First-principles data

C<sub>13</sub>H<sub>16</sub>N<sub>2</sub>O<sub>2</sub> [Cc, no. 9] by r2SCAN+rVV10 => hole mass (along b) 22 m_e, hole mass (at 2° from the normal to the ab plane) 26 m_e
Sc<sub>6</sub>Pt<sub>2</sub>Ga [Immm, no. 71] by r2SCAN => mean Bader charge (Sc) 1.23 e, mean Bader charge (Pt) -2.55 e, mean Bader charge (Ga) -2.28 e
Sc<sub>2</sub>Cu<sub>3</sub>Ag [P4mm, no. 99] by r2SCAN => absorption of a small sphere in water (400 to 700 nm) 16 μm²/μm³, absorption of a small sphere in water (700 to 1350 nm) 7.6 μm²/μm³
Ru<sub>2</sub>WSi [P4/mmm, no. 123] by r2SCAN => volume 13 Å³/atom